tetragonal LaCo4Ga8 (space group I4/mmm, tetragonal) by DFT-r2SCAN -> magnetic moment 0.41 μB/atom
cubic SrY3Fe (space group Pm-3m, cubic) by DFT-r2SCAN -> states at the Fermi level per eV per atom of its element (Sr 4d) 0.72, states at the Fermi level per eV per atom of its element (Y 4d) 0.74, states at the Fermi level per eV per atom of its element (Fe 3d) 0.28
SrSc4Ag5 (space group P4/mmm) by DFT-r2SCAN -> plasma frequency 4.06 eV, rms Fermi velocity 4.44 ×10⁵ m/s, resistivity times mean free path 14.0 ×10⁻¹⁶ Ω m², lowest plasma frequency 2.61 eV, highest plasma frequency 4.62 eV, resistivity times mean free path along best axis 11.1 ×10⁻¹⁶ Ω m²
Ca2Ag9Sn (space group R-3m) by DFT-r2SCAN -> nearest neighbours (Ag–Ag) 2.78 Å, nearest neighbours (Ca–Ag) 3.13 Å, nearest neighbours (Ag–Sn) 3.25 Å
rhombohedral CaLa2SnO6 (space group R3, rhombohedral) by DFT-r2SCAN -> volume 14.5 Å³/atom
trigonal HgZnPdF6 (space group P-31c, trigonal) by DFT-r2SCAN -> mean spins with what they induce (Pd) 2 μB
monoclinic SrWF5 (space group C2/c, monoclinic) by r²SCAN+U -> hole mass (along b) 40 m_e
Ba4Pd (space group I4/mmm) by r²SCAN+rVV10 -> volume 53.1 Å³/atom